Computed values

| Formula | System | Functional | Remark | Electronic energy of TS4 (Ge–O bond cleavage) relative to the separated reactants [kJ/mol] | Electronic energy of the product complex relative to the isolated reactants [kJ/mol] |
|---|---|---|---|---|---|
| the aqueous cleavage of the Ge-O bond of GeF3-OGe(OH)3 (a cluster model of GeO2) by F⁻ | 3 further explicit waters, etchant at 1 mol/L, associative path | ωB97M-V/SMD//B3LYP-D4 | this method missed its lab check | -143.1 | -170.4 |